Simulation summary

r2SCAN+rVV10 predicts that a hexagonal YGa<sub>2</sub>(10-11)/rhombohedral Sb(0001) junction has a work of separation of 0.867 J m-2, a minimum distance across the interface d<sub>min</sub> of 2.68 Å and a work function difference (YGa<sub>2</sub> minus Sb) of -0.0606 eV.
r2SCAN+rVV10 gives P63/mmc BN(0001) on I4/mcm KInTe2(100) a work of separation of 0.182 J m-2, a minimum distance across the interface d<sub>min</sub> of 3.60 Å and an interface dipole Δ of -0.191 eV.
r2SCAN+rVV10 predicts that I-42d CuInS2(103) on I-42m Cu2HgGeS4(103) has a work of separation of 1.44 J m-2, a minimum distance across the interface d<sub>min</sub> of 2.27 Å and an interface dipole Δ of 0.351 eV.
r2SCAN+rVV10 predicts that Pnna BiTaO4(010) on P21 HfZrO4(10-2) [ferroelectric hafnia (210)] has a work of separation of 1.36 J m-2, a minimum distance across the interface d<sub>min</sub> of 2.05 Å and an interface dipole Δ of -1.21 eV.
r2SCAN+rVV10 gives a tetragonal Mo<sub>3</sub>B<sub>2</sub>(100)/hexagonal Zr(10-11) junction, fit 3 a work of separation of 4.89 J m-2, a minimum distance across the interface d<sub>min</sub> of 2.49 Å and a work function difference (Mo<sub>3</sub>B<sub>2</sub> minus Zr) of 0.712 eV.
r2SCAN+rVV10 gives a cubic NaCl(100)/hexagonal WSe<sub>2</sub>(0001) junction a work of separation of 0.238 J m-2, a minimum distance across the interface d<sub>min</sub> of 3.62 Å and an interface dipole Δ of -0.0338 eV.
r2SCAN+rVV10 gives R3m CsGeI3(11-20) on Pm-3m K3AuO(110) a work of separation of 0.219 J m-2, a minimum distance across the interface d<sub>min</sub> of 3.33 Å and an interface dipole Δ of 2.34 eV.
r2SCAN+rVV10 predicts that an orthorhombic Pt<sub>3</sub>Ge<sub>2</sub>(001)/cubic PbS(111) junction (remark: this method failed a lab check: work of separation) has a work of separation of 0.846 J m-2.
r2SCAN+rVV10 gives a monoclinic Pb<sub>2</sub>O<sub>3</sub>(10-1)/cubic InP(110) junction a work of separation of 1.80 J m-2, a minimum distance across the interface d<sub>min</sub> of 1.56 Å and an interface dipole Δ of 0.418 eV.
r2SCAN+rVV10 gives Fm-3m LaH2(110) on Fm-3m TaN(100) a work of separation of 1.51 J m-2, a minimum distance across the interface d<sub>min</sub> of 1.88 Å and a work function difference (LaH<sub>2</sub> minus TaN) of -1.41 eV.
r2SCAN+rVV10 gives a hexagonal LaZn<sub>5</sub>(10-10)/cubic CaF<sub>2</sub>(111) junction (remark: this method failed a lab check: work of separation) a work of separation of 0.523 J m-2.
r2SCAN+rVV10 gives R-3m Bi2Te2S(0001) on I4/mcm BaTe2(100) a work of separation of 0.375 J m-2, a minimum distance across the interface d<sub>min</sub> of 3.57 Å and an interface dipole Δ of 0.168 eV.